First-principles data

| Crystal | Space group | Case | Theory | Strain energy Es [meV atom⁻¹] | Mean in-plane stress (negative in compression) [GPa] |
|---|---|---|---|---|---|
| ordered Cd0.25Hg0.25Zn0.5S | #156 | (0001)-plane biaxial strain: +2.4% | SevenNet-0 (machine-learned potential) | 7.936 | 2.204 |